First-principles data

Crystal	Space group	Case	Theory	Remark	Result
La6As2P3Se	C2/m	-	r2SCAN	-	electron phonon coupling lambda 0.17; three lowest branches share of lambda 4 %; superconducting temperature 0.00 K; superconducting temperature anisotropic 0.00 K; Sommerfeld coefficient with phonon enhancement 7.0 mJ/(K² mol of formula units); states of both spins at Fermi level 0.21 per eV per atom
K$_2$C$_3$O$_3$N$_3$H	Cmcm, no. 63	-	HSE06	-	electronic permittivity 2.58; refractive index 1.61; birefringence 0.288; reflectance below the gap 0.054; electronic polarisability 12.2 Å³ per formula unit
Ti$_2$Zn$_2$BaO$_7$	Imm2, no. 44	-	r2SCAN	signs depend on the cell's orientation	ions' part of the Pockels coefficient (r51) 11.2 pm/V; ions' part of the Pockels coefficient (r42) 5.00 pm/V; ions' part of the Pockels coefficient (r23) 2.53 pm/V; ions' part of the Pockels coefficient (r13) 2.61 pm/V; ions' part of the Pockels coefficient (r33) 0.15 pm/V
PaPb$_2$K$_3$S$_6$	C2/m, no. 12	temperature: 300 K	r2SCAN+rVV10	-	median free path (heat carriers) 23 nm; median speed (heat carriers) 1.8 km/s; median lifetime (heat carriers) 10 ps
BaFe$_2$P$_2$O$_8$	P1, no. 1	-	r2SCAN+U	-	percent change of axes for 1 percent of volume (a) 0.13; percent change of axes for 1 percent of volume (b) 0.12; percent change of axes for 1 percent of volume (c) 0.67
Rb2SiS3	C2/m	electrons	HSE06 + SOC	-	Seebeck coefficient at 600 K (doping 1e+18 per cm³) -594 μV/K; Seebeck coefficient at 600 K (doping 1e+19 per cm³) -397 μV/K; Seebeck coefficient at 600 K (doping 1e+20 per cm³) -207 μV/K; Seebeck coefficient at 600 K (doping 1e+21 per cm³) -59 μV/K
Ag3VSeS3	R3m	-	r2SCAN+rVV10	-	highest phonon frequency 410 cm-1; highest longitudinal phonon frequency at gamma 407 cm-1; mean phonon frequency 186 cm-1; Debye temperature of the mean phonon frequency 356 K; widest phonon gap 62 cm-1; zero point energy 34.5 meV/atom
Eu$_2$BrClF$_2$	P4mm, no. 99	temperature: 300 K	r2SCAN	-	median speed (heat carriers along the worst direction) 1.2 km/s; median lifetime (heat carriers along the worst direction) 9.2 ps
CdCu$_2$SiTe$_2$S$_2$	Fmm2, no. 42	-	r2SCAN	-	vibrational free energy (50 K) 31 meV/atom; vibrational free energy (100 K) 26 meV/atom; vibrational free energy (200 K) 4 meV/atom; vibrational free energy (298 K) -28 meV/atom; vibrational free energy (600 K) -171 meV/atom; vibrational free energy (1000 K) -418 meV/atom
Bi$_2$Sr$_6$O$_{11}$	P1, no. 1	-	r2SCAN	-	formation energy -2.4 eV per atom
WMoO6	Amm2	holes	HSE06 + SOC	-	highest power factor over relaxation time (300 K) 32 ×10¹⁰ W/(m K² s); highest power factor over relaxation time (600 K) 62 ×10¹⁰ W/(m K² s); highest power factor over relaxation time (900 K) 85 ×10¹⁰ W/(m K² s)
SrCaZnP2	Cmc21	-	r2SCAN	signs depend on the cell's orientation	Pockels coefficient (r33) 0.85 pm/V; Pockels coefficient (r23) -0.76 pm/V; Pockels coefficient (r13) -0.25 pm/V; Pockels coefficient (r42) -0.25 pm/V; Pockels coefficient (r51) 0.19 pm/V